Simulation summary

| Formula | Symmetry | Method | Electron effective mass [m0] |
|---|---|---|---|
| rhombohedral MgZnSe2 | R-3m | GGA-PBEsol | 0.22 |